Simulation summary

Ti3V2O8 in P42/nnm, No. 134
functional: r2SCAN+U
volume per atom: 10.9 Å^3/atom

VCr2B4 in Immm, No. 71
functional: r2SCAN
volume per atom: 8.2 Å^3/atom

Ti5Ge in Cmcm, No. 63
functional: r2SCAN
volume per atom: 16.9 Å^3/atom

MnAuNbS4 in P3m1, No. 156
functional: r2SCAN+rVV10
volume per atom: 18.5 Å^3/atom

Ru2TaIn in Fm-3m, No. 225
functional: r2SCAN
volume per atom: 15.8 Å^3/atom

HfFe3Ag2As4 in P21/m, No. 11
functional: r2SCAN+rVV10
volume per atom: 16.9 Å^3/atom

BaY2WTe6 in P21/m
functional: r2SCAN+rVV10
volume per atom: 35.4 Å^3/atom

Mn3Si6O16 in P-1, No. 2
functional: r2SCAN+U+rVV10
volume per atom: 12.4 Å^3/atom